compound & symmetry & method & remark & highest zone-center phonon frequency [cm⁻¹] \\
\hline
Nb6 Ti1 Zr2 & Fmmm, No. 69 & PET-MAD-S 1.6 (machine-learned potential) & without LO-TO splitting & 175 \\
TaNb3RuN5 & P3m1 & PBEsol & without LO-TO splitting & 624 \\
Ga1 Nb1 O4 & F-43m, No. 216 & optB88-vdW & without LO-TO splitting & 994 \\
Hf3Pd & P4/mmm & PET-OMat-S (machine-learned potential) & without LO-TO splitting & 147 \\